Computed values

At the r2SCAN+rVV10 level, amorphous germanium-antimony-tellurium (16 at.% Ge, 48 at.% Sb and 36 at.% Te) (remark: a learned potential made the glass) shows a harmonic heat capacity (100 K) of 0.174 J/(g K), a harmonic heat capacity (150 K) of 0.194 J/(g K), a harmonic heat capacity (200 K) of 0.203 J/(g K), a harmonic heat capacity (250 K) of 0.207 J/(g K), a harmonic heat capacity (300 K) of 0.209 J/(g K) and a harmonic heat capacity (400 K) of 0.212 J/(g K).
At the r2SCAN+rVV10 level, amorphous Mg21.7Al17.4Si4.3O56.5 (remark: a learned potential made the glass) shows a harmonic heat capacity (500 K) of 1.04 J/(g K) and a harmonic heat capacity (600 K) of 1.09 J/(g K).
According to r2SCAN+rVV10, amorphous Zr13Te20.3O66.7 (remark: a learned potential made the glass) has a harmonic heat capacity (100 K) of 0.183 J/(g K), a harmonic heat capacity (150 K) of 0.262 J/(g K), a harmonic heat capacity (200 K) of 0.321 J/(g K), a harmonic heat capacity (250 K) of 0.365 J/(g K), a harmonic heat capacity (300 K) of 0.397 J/(g K) and a harmonic heat capacity (400 K) of 0.439 J/(g K).
At the r2SCAN+rVV10 level, amorphous 29.7Ga2O3·26.6In2O3·43.8ZnO (remark: a learned potential made the glass) shows a harmonic heat capacity (100 K) of 0.198 J/(g K), a harmonic heat capacity (150 K) of 0.283 J/(g K), a harmonic heat capacity (200 K) of 0.349 J/(g K), a harmonic heat capacity (250 K) of 0.397 J/(g K), a harmonic heat capacity (300 K) of 0.433 J/(g K) and a harmonic heat capacity (400 K) of 0.478 J/(g K).
At the r2SCAN+rVV10 level, amorphous Zr13La9.9Hf6.5Nb4.8O65.8 (remark: a learned potential made the glass) shows a harmonic heat capacity (500 K) of 0.432 J/(g K) and a harmonic heat capacity (600 K) of 0.445 J/(g K).
According to r2SCAN+rVV10, amorphous 47HfO2·31SiO2·13ZrO2·9MgO (remark: a learned potential made the glass) has a harmonic heat capacity (100 K) of 0.146 J/(g K), a harmonic heat capacity (150 K) of 0.223 J/(g K), a harmonic heat capacity (200 K) of 0.285 J/(g K), a harmonic heat capacity (250 K) of 0.334 J/(g K), a harmonic heat capacity (300 K) of 0.371 J/(g K) and a harmonic heat capacity (400 K) of 0.422 J/(g K).
At the r2SCAN+rVV10 level, amorphous Al80Si12B8 oxynitride with 27% N (remark: a learned potential made the glass) shows a harmonic heat capacity (100 K) of 0.213 J/(g K), a harmonic heat capacity (150 K) of 0.383 J/(g K), a harmonic heat capacity (200 K) of 0.538 J/(g K), a harmonic heat capacity (250 K) of 0.669 J/(g K), a harmonic heat capacity (300 K) of 0.774 J/(g K) and a harmonic heat capacity (400 K) of 0.925 J/(g K).
At the r2SCAN+rVV10 level, amorphous Al16.1Mg12.4Si11.6O59.8 (remark: a learned potential made the glass) shows a harmonic heat capacity (100 K) of 0.257 J/(g K), a harmonic heat capacity (150 K) of 0.433 J/(g K), a harmonic heat capacity (200 K) of 0.582 J/(g K), a harmonic heat capacity (250 K) of 0.702 J/(g K), a harmonic heat capacity (300 K) of 0.799 J/(g K) and a harmonic heat capacity (400 K) of 0.935 J/(g K).